Calculated properties

ωB97M-V//r2SCAN+rVV10 predicts that NF3 adsorbate on the clean (110) face of rutile-structured SnO2 (adsorbed as the whole molecule, 0.78 per square nanometre) (remark: not checked against measurements; depends on the slab's thickness; at best metastable, as a reacted form is lower in r2SCAN+rVV10) has an adsorption energy (negative if bound) of -0.58 eV.

optB88-vdW//rev-vdW-DF2 gives SiH2I2 adsorbed on Co/Si-terminated CoSi(100) precovered with 0.6 iPr-dad per nm² (1.56 nm² cell, iPr-dad: 1,4-diisopropyl-1,4-diazabutadiene) (remark: the same calculation in rev-vdW-DF2 missed its lab check on clean surfaces; an adsorbed state may be short-lived; it may split as it lands) an adsorption energy E_ads (negative = bound) of -2.55 eV.

rev-vdW-DF2 predicts that Al-precovered Mo(321) (5.4 Al per nm²) with adsorbed MoF6 (supercell area of 1.11 nm²) (remark: this method missed its lab check on clean surfaces) has an adsorption energy E_ads (negative = bound) of -3.37 eV.

r2SCAN+rVV10 predicts that hexafluorobutadiene adsorbed on bare θ-TaN(0001), ending in Ta (adsorbed as the whole molecule, 1.12 per square nanometre) (remark: this method missed its lab check; the surface is metastable, as it has a lower form; at best metastable, as a reacted form is lower in r2SCAN+rVV10) has an adsorption energy (negative if bound) of -0.31 eV.